Calculated properties

the bond-breaking step NH3* → NH2* + hydrogen adatom on molybdenum (110) with a preadsorbed N(CH3)2 density of 2.7 nm⁻² (supercell area of 1.12 nm²) was studied in RPBE//rev-vdW-DF2, where its activation energy from the adsorbed reactant equals 0.66 eV, its E_a,rev (from separately adsorbed products) equals 1.65 eV and its change in transition-state energy from the clean surface, with both energies relative to the gas equals 0.07 eV.
the bond-breaking step N2H4* → NH2NH* + hydrogen adatom on ruthenium (0001) with a preadsorbed NH density of 9.8 nm⁻² (supercell area of 1.02 nm²) was studied in RPBE//rev-vdW-DF2 (remark: the layer rearranges into a higher form than its reference, and a lower one may exist; the reactant is unbound in this method, so this means little), where its activation energy from the adsorbed reactant equals 1.14 eV.
Within RPBE//rev-vdW-DF2, the reaction CCHCHCHCHC* → 2 CHCHC* on Si-terminated Mo3Si(110) is found to have an activation energy from the adsorbed reactant of 1.01 eV.
the reaction Rh(chd)* → Rh* + chd* on Rh(111) (chd: 1,3-cyclohexadiene) was studied in optB88-vdW//rev-vdW-DF2 (remark: the same calculation in rev-vdW-DF2 missed its lab check; DFT didn't follow the whole path), where its activation energy from the adsorbed reactant equals 0.67 eV.
the elementary step SiFI2* → SiI2* + F* on Si-terminated MoSi2(10-11) (hexagonal phase) was studied in rev-vdW-DF2 (remark: this method missed its lab check; an adsorbate has partly split), where its activation energy from the adsorbed reactant equals 0.68 eV.
Within RPBE//rev-vdW-DF2, the dissociation of Al(CH3CH(CH2)CH3)F* into Al(CH3CH(CH2)CH3)* and F* on Al/Ni-terminated NiAl(110) (remark: the top lies below the separated reactants or products) is found to have an activation energy from the adsorbed reactant of 0.61 eV.
Within r2SCAN+rVV10//rev-vdW-DF2, the reaction Ta((CH3)3CN)(N(CH3)2)* → Ta((CH3)3CN)* + N(CH3)2* on Al-terminated Al3Ta(110) (remark: the same calculation in rev-vdW-DF2 missed its lab check; an earlier saddle may be higher) is found to have an activation energy from the adsorbed reactant of 1.30 eV.
CCCC_ad → 2 C2_ad on Co/Si-terminated CoSi(100) was studied in RPBE//rev-vdW-DF2, where its activation energy from the adsorbed reactant equals 1.32 eV.
Within rev-vdW-DF2, the surface reaction cyclo[C(CH2CH3)(SiI)CHCHCHCH](ads) → cyclo[C(CH2CH3)(Si)CHCHCHCH](ads) + I(ads) on IrSi(011) (Si termination, b < a < c setting) (remark: this method missed its lab check; the saddle has no imaginary mode on a rigid slab) is found to have an activation energy from the adsorbed reactant of 0.19 eV.
the surface reaction CH3CH2CHC_ads → CH3CHCHC_ads + H_ads on NiSi(111), Ni/Si termination was studied in optB88-vdW//rev-vdW-DF2 (remark: the same calculation in rev-vdW-DF2 missed its lab check), where its activation energy from the adsorbed reactant equals 1.21 eV.
scission of chemisorbed CH3N into adsorbed CH3 and adsorbed N on CsCl-type RuSi(110) with Ru/Si termination was studied in rev-vdW-DF2 (remark: this method missed its lab check), where its activation energy from the adsorbed reactant equals 1.87 eV.
HCO_ad → CH_ad + O_ad on δ-Ni2Si (100) (Ni-terminated, axes b < a < c) was studied in r2SCAN+rVV10//rev-vdW-DF2 (remark: the same calculation in rev-vdW-DF2 missed its lab check), where its activation energy from the adsorbed reactant equals 1.00 eV.